First-principles data

We ran evGW0@PBEsol on Mo3S2Se3Te (Cm, monoclinic) and found that its computed band gap is 1.09 eV.
When BaMgGaSn2 (I-4m2, tetragonal) is calculated with HSE06, the computed band gap is 0.00 eV.
We ran WC on CuIn (P6/mmm, hexagonal) and found that its computed band gap is 0.00 eV.
We ran M08-SO on antifluorite dicalcium stannide and found that its computed band gap is 2.74 eV. As measured, Ca2Sn (Pnma) has a band gap of 0.9 eV (298 K).
We ran PBEsol+DMFT on TiHfV2N4 (P3m1) and found that its computed band gap is 0.00 eV.
When Sn2Ge3SeTe4 (R3m, rhombohedral) is calculated with HSE06, the computed band gap is 0.73 eV.
When MgZnS2 (Cm, monoclinic) is calculated with LDA, the computed band gap is 2.48 eV.
We ran PBEsol on BaPdO3 (P6_3mc, hexagonal) and found that its computed band gap is 1.60 eV.
When RbCd3ZnPAs2 (Pmm2, orthorhombic) (lattice parameters set to RbMg3ZnPAs2 values) is calculated with HSE06, the computed band gap is 0.89 eV.
We ran r²SCAN on CaZnOTe (P6_3mc, hexagonal) (lattice parameters set to SrZnOTe values) and found that its computed band gap is 2.10 eV.
We ran HSE06 on Zn3Cd2In2S8 (F222, orthorhombic) (-1.2% biaxial strain parallel to (001)) and found that its computed band gap is 2.33 eV.
When BaSrC4 (P-1) is calculated with optB88-vdW, the computed band gap is 2.26 eV.
When Cd3Mn3S2Se4 (P-3m1, trigonal) is calculated with TM (remark: not the ground state), the computed band gap is 0.00 eV.
We ran LDA on wurtzite MgSe (P63mc) and found that its computed band gap is 2.41 eV. In the lab, MgSe (zinc blende, F-43m) shows a band gap of 4.05 eV (300 K).
When 15R-zinc monosulfide (R3m, rhombohedral) (+4.5% (0001) biaxial strain, out-of-plane dimension fixed) is calculated with HSE06 (remark: doubtful: a label or description may not fit the structure that was computed), the computed band gap is 2.96 eV. Experimentally, unstrained ZnS (phase not stated) has a band gap of 3.68 eV (bulk, approximate value).
We ran r²SCAN on SrCuTeF (P4/nmm, tetragonal) (+2.4% [100] uniaxial strain) and found that its computed band gap is 1.64 eV.